According to PET-OMAD-S (machine-learned potential), Zn₇HgS₆Se₂ (P3m1, no. 156) has a heat of formation of -0.69 eV per atom.